According to DFT (r2SCAN), P substituting for Ta in Mn2Ta2O7 [C2/m] (1 in 6) (remark: not the ground state) has a total magnetization of the cell of 30 μB and a max. atomic spin moment ms of 4.390 μB. At the hybrid DFT (HSE06) level, the point defect Zn(Cd) in CdPb3SeTe3 [Pmmm, no. 47] (1 in 4) shows a calculated gap between the highest occupied and lowest unoccupied levels of 0.169 eV. At the hybrid DFT (HSE06) level, the (110) surface of Hf4ZrC5 [I4/m] (5.2 Å film) shows a calculated energy gap of 0.00 eV. At the DFT (PBEsol) level, YZn9Zr2 [R-3m, no. 166] (remark: without LO-TO splitting) shows an ω_max(Γ) of 265 cm⁻¹. At the hybrid DFT (HSE06) level, an Al2In4Sr3(010) slab [C2/m, no. 12] (7.3 Å film) shows a DOS within ~0.2 eV of EF of 0.542 states/eV per atom. According to hybrid DFT (HSE06), MnNi2Al4 [R-3m] has a DOS within ~0.4 eV of EF of 0.218 states/eV per atom, a spin polarization ratio near the Fermi energy of 25.70 % and a max. atomic spin moment ms of 3.825 μB. According to N12, the point defect Vac(Si) (q = 0) (site 6 of 9) in ordered Sn0.0625Ge0.125Si0.8125 [Cm, no. 8] (32-atom cell, from the pure elements) (remark: doubtful: it includes the strain energy of another functional's geometry) has a defect formation energy of 1.94 eV. According to DFT-LDA, the point defect Vac(Ge) (q = 0) (site 4 of 4) in Ge7Sn5 [P2, no. 3] (24-atom cell) has a DOS within ~0.4 eV of EF of 0.291 states/eV per atom.